First-principles data

InAu₂Sb (indium gold antimonide) (R3̄m), +2.4% axial strain in the [11̄00] direction by r2SCAN (remark: without LO-TO splitting) => highest zone-center phonon frequency 124 cm-1
Sr₂AsI (R3̄m), +1.5% axial strain in the [11̄00] direction by CHGNet 0.3.0+D3(BJ) (machine-learned potential) => volume 33.9 Å³/atom
ScCuSSe (C2/m) by PBEsol (remark: doubtful) => static dielectric constant 19.2
KAlSiO₄ (I4̄), +2.4% equibiaxial strain in (110) by HSE06 => calculated smallest direct gap 6.245 eV
W₃MoS₄O₄ (Pm), -3% axial strain in the [100] direction by r²SCAN+D3(BJ) => lattice constant a 4.942 Å, lattice constant b 3.013 Å, lattice constant c 11.63 Å, density 8.050 g/cm³, mean distance to the nearest neighbour 2.124 Å, shortest distance from W to its first shell of neighbours 1.972 Å
ordered W₀.₇₅Mo₀.₂₅N (Pm) by PBEsol => elastic Debye temperature 365.1 K
BeZn₂HgTe₄ (beryllium zinc mercury telluride) (P4̄2m) by r2SCAN => calculated band gap 1.20 eV
In₃P₂As (C222) by TASK => hole mass (harmonic mean over directions) 0.173 m_e
YZrN₂ (yttrium zirconium nitride) (R3̄m) by PBEsol => bulk modulus 220 GPa
AuAgSe₄ (gold silver selenide) (P2/c) by PET-OMAD-S (machine-learned potential) (remark: without LO-TO splitting) => highest zone-center phonon frequency 226 cm-1
Ta₄Mo intermetallic (R3̄m) by PBEsol (remark: without LO-TO splitting) => highest zone-center phonon frequency 207 cm-1
LaTaSi₃ (lanthanum tantalum silicide) (P6₃/mmc) by HSE06 => density of states within about 0.2 eV of the Fermi level 0.317 states/eV per atom